A (11-20)-oriented surface of Li6CuAl2 intermetallic (R-3m) was studied in r2SCAN, where its surface energy σ equals 0.8 J/m^2.

Within r2SCAN, the magnesium zinc ruthenium fluoride Mg7Zn4RuF24 (Pmmm) is found to have a shear elastic modulus of 44 GPa and a Young's modulus (Y) of 116 GPa.

dioxovanadium(V) chloride (P4/n) was studied in r2SCAN+rVV10, where its volume per atom equals 17 A^3/atom.

Within r2SCAN, Ru3Zn2Si (P-3m1) is found to have an E_f of -0.2 eV per atom.